At the DFT-PBEsol level, Pb2HfZrO6 (Fm-3m, cubic) (remark: doubtful) shows a directionally averaged hole effective mass (harmonic mean) of 0.709 m_e. At the DFT (LDA) level, γ-germanium nitride (remark: doubtful) shows a directionally averaged hole effective mass (harmonic mean) of 0.756 m_e. At the DFT-r2SCAN level, beta-lithium phosphate shows a directionally averaged hole effective mass (harmonic mean) of 3.326 m_e. According to DFT-PBE, Sc2AsPO8 (I-4m2, tetragonal) has a directionally averaged hole effective mass (harmonic mean) of 3.335 m_e. At the DFT-PBE level, AlGaO3 (R3c, rhombohedral) (+3.6% biaxial strain in the (0001) plane) shows a directionally averaged hole effective mass (harmonic mean) of 1.606 m_e, a strain energy per atom of 35.44 meV/atom and an average in-plane stress (tensile positive) of 16.01 GPa. At the DFT-PBE level, Na2TaNbO6 (P4/mmm) (remark: doubtful) shows a directionally averaged hole effective mass (harmonic mean) of 1.662 m_e. According to DFT-r2SCAN, Pb3Zr2O7 (I4/mmm, tetragonal) (at 3 GPa) has a directionally averaged hole effective mass (harmonic mean) of 0.551 m_e. According to GLLB-SC, Na4AgCl5 (Immm) (remark: doubtful) has a directionally averaged hole effective mass (harmonic mean) of 1.593 m_e. According to r2SCAN+D3(BJ), CdSnPSb (R3m, rhombohedral) (remark: doubtful: the gap is so narrow that the bands may be inverted) has a directionally averaged hole effective mass (harmonic mean) of 0.086 m_e. According to DFT-PBEsol, defect chalcopyrite CdAl2S4 (I-4) (+1.2% biaxial strain in the (110) plane) (remark: doubtful) has a directionally averaged hole effective mass (harmonic mean) of 1.425 m_e. At the DFT-PBEsol level, InGa2P3 (C222_1, orthorhombic) (on the lattice of InGa2As3) shows a directionally averaged hole effective mass (harmonic mean) of 0.098 m_e. According to MS2, MgCdGa2Al2O8 (Imm2) has a directionally averaged hole effective mass (harmonic mean) of 2.211 m_e. According to DFT-r2SCAN, In5Al2P4As3 (R3m, rhombohedral) has a directionally averaged hole effective mass (harmonic mean) of 0.186 m_e. According to DFT-PBE, In3ScO6 (R3, rhombohedral) (remark: doubtful) has a directionally averaged hole effective mass (harmonic mean) of 1.984 m_e. According to optB88-vdW, KLiH2Te2 (Pm) (+1.6% uniaxial strain along [001]) has a directionally averaged hole effective mass (harmonic mean) of 0.802 m_e. According to DFT (LDA), a sheet of SnHgSe2 has a directionally averaged hole effective mass (harmonic mean) of 0.697 m_e. According to PBE+D3(BJ), MgCaCl4 (P2/m, monoclinic) has a directionally averaged hole effective mass (harmonic mean) of 1.293 m_e, a G_VRH of 11.30 GPa, an E_VRH of 28.67 GPa and a polycrystalline Poisson's ratio ν (Hill average) of 0.268. According to TPSS, Cu3In2AlO6 (C2/m, monoclinic) (remark: doubtful) has a directionally averaged hole effective mass (harmonic mean) of 3.597 m_e. At the optB88-vdW level, Pb2TiSnO6 (Pmm2, orthorhombic) shows a directionally averaged hole effective mass (harmonic mean) of 0.624 m_e. According to rev-vdW-DF2, Pb2BiTaO6 (Pmm2) has a directionally averaged hole effective mass (harmonic mean) of 1.415 m_e. At the DFT-r2SCAN level, Ba2ZrPbO6 (P4/mmm) (+1% uniaxial strain along [001]) (remark: doubtful) shows a directionally averaged hole effective mass (harmonic mean) of 0.595 m_e. At the DFT-PBE level, SnGe2Si3N8 (Pm, monoclinic) (+1.2% biaxial strain in the (001) plane) (remark: doubtful) shows a directionally averaged hole effective mass (harmonic mean) of 1.345 m_e. At the DFT-PBE level, ScGe2SbTe5 (P3m1, trigonal) (-1.5% biaxial strain in the (0001) plane) shows a directionally averaged hole effective mass (harmonic mean) of 0.133 m_e. At the DFT (LDA) level, ScPbPCl2 (P-6m2) shows a directionally averaged hole effective mass (harmonic mean) of 1.215 m_e.